| formula | functional | remark | ETS − E_min, with min the local minimum just before the transition state [eV] | reverse Ea from the product-side minimum next to the TS [eV] |
|---|---|---|---|---|
| reaction Al(CH3CH(CH2)CH3)* → Al* + CH3CH(CH2)CH3* on η2-CuAl(001) | non-spin-polarized r2SCAN+rVV10//rev-vdW-DF2 in VASP | the same calculation in rev-vdW-DF2 missed its lab check; these minima needn't be the lowest | 0.193 | -0.033 |
| CHNH* → CNH* + H* on the (10-11) surface of Ni2Al3 | non-spin-polarized r2SCAN+rVV10//rev-vdW-DF2 in VASP | the same calculation in rev-vdW-DF2 missed its lab check; these minima needn't be the lowest | 2.137 | 0.807 |